Simulation summary

With rev-vdW-DF2, we obtain for SiCl2SiCl3 adsorbed on Si-terminated CoSi2(111) precovered with 2.0 Co(Cp) per nm² (1.49 nm² cell) (remark: this method missed its lab check on clean surfaces; the clean surface's cell may differ in width) a change in adsorption energy from the clean surface (positive if weaker) of -0.36 eV.
Calculations on an In atom (bonded to 6 O at 2.08 to 2.24 Å) in amorphous ternary oxide containing indium and gallium in a mole ratio of 3 to 1 (defect-free, quenched sample 3) with r2SCAN meta-GGA (remark: such values missed their lab check, which had only other elements; a learned potential made the glass) yield a quadrupole coupling C_Q of ¹¹⁵In of -184 MHz and a field-gradient asymmetry η of 0.83.
Calculations on Ir in an interstitial position in wurtzite gallium(III) nitride (P6$_{3}$mc, #186) (in its lowest form at each charge) with DD-r2SCAN (remark: not checked against measurements) yield a relaxation volume (charge +1, Fermi level at the valence band top) of 21.9 Å³, a relaxation volume (charge +1, Fermi level at the conduction band bottom) of 27.9 Å³, a slope of the formation energy with tensile biaxial strain in the (001) plane (charge +1, Fermi level at the valence band top) of -389 meV/%, a slope of the formation energy with tensile strain under uniaxial stress along [100] (charge +1, Fermi level at the valence band top, minimum over orientations) of -132 meV/% and a slope of the formation energy with tensile strain under uniaxial stress along [100] (charge +1, Fermi level at the valence band top, maximum over orientations) of -128 meV/%.
Calculations on cleavage of hydrogen from surface-bound AlH$_{2}$Cl, with AlHCl and H both staying adsorbed, on RuAl(100) terminated by aluminum with rev-vdW-DF2 (remark: this method missed its lab check) yield an activation barrier from the adsorbed reactant of 0.96 eV and an energy of the transition state relative to the gas-phase reactant of -1.47 eV.
Calculations on Si migration along the Σ9 (221)[1$\bar{1}$0] symmetrical tilt grain boundary in fcc Al with DFT (PBEsol) (remark: the same calculation in r2SCAN missed its lab check) yield an energy of the substitutional Si above the most stable state of Si there of 0.00 eV, an energy of the pair of substitutional Si and a vacancy on Al sites above the most stable state of Si there of 0.41 eV and an energy of the Si interstitial or interstitialcy above the most stable state of Si there of 0.23 eV.
Calculations on In-substituted wurtzite GaN (16.7% cation-site substitution) ((0001) film at +2% biaxial strain, one quasi-random Ga40In8N48 cell) with r2SCAN+rVV10 (remark: this method missed its lab check) yield an optical permittivity perpendicular to c of 5.94 and an optical permittivity along c of 5.96.
With LAK on r2SCAN geometries, we obtain for an O atom (bonded to 1 In and 3 Zn; 2.93 Å from the defect) at an O vacancy holding one H (charge -1; as H on metal; the missing O was bonded to 1 In and 3 Zn; nearest metals Zn at 1.5 Å, Zn at 1.8 Å, In at 2.0 Å, Zn at 2.5 Å and Zn at 3.1 Å) in amorphous ternary oxide containing indium and zinc in a mole ratio of 1 to 3 (remark: such values missed their lab check; a learned potential made the glass; it may ionize in a larger cell; metals trap two of the electrons, and in HSE06 such forms are almost never as stable as charge +1) a quadrupole coupling C_Q of ¹⁷O of -1.17 MHz.
With r2SCAN-D4/SMD//B3LYP-D4 with no outer waters and a literature proton hydration energy, we obtain for the aqueous equilibrium [Hf(OH)2(H2O)6]²⁺ + Cl⁻ + H⁺ ⇌ [HfCl(OH)(H2O)6]²⁺ + H2O (remark: not checked against measurements, and ωB97M-V/SMD's mean absolute error on binding constants is 8.1 log units) a log10 of the equilibrium constant at 25 °C of 6.6.
Calculations on a zero-bias MIM junction of FE Hf$_{0.5}$Zr$_{0.5}$O$_{2}$(111) (Pca2_1) with Ru(0001) on both sides (6 cation planes thick, ordered alloy, hcp Ru strained to fit the film, abrupt single-domain model, polarization counted from cubic fluorite, with 1/2 O removed and 1/2 F added for each outermost cation at its top interface, polarized toward the top interface) with LDA on r2SCAN+rVV10 geometries (remark: not checked against measurements) yield a shift of the top interface's electron barrier from the stoichiometric interface's of -0.13 eV.
With ωB97M-V//ωB97X-D3(BJ), we obtain for gaseous ZnEt2(SMe2) (name: (dimethyl sulfide)diethylzinc) (remark: not checked against measurements) a vertical ionization energy of 8.12 eV and an adiabatic ionization energy of 7.23 eV.
With PBEsol ΔSCF on r2SCAN+rVV10 geometries, we obtain for an O atom (bonded to C, and to Rh of the surface) of intact adsorbed acetic acid on clean Rh(111) surface (coverage 1.01 per nm²) (remark: not checked against measurements) a core-level O 1s binding-energy shift (relative to O bonded to C in gaseous AcOH, after adding the adsorbate-free surface's work function) of -0.84 eV.
Calculations on CHF$_{3}$/h-BN (freestanding monolayer) (coverage 0.74 per nm², intact) with r2SCAN+rVV10 yield a net Bader charge on the adsorbate of -0.02 e and a vacuum level shift on adsorption of 0.24 eV.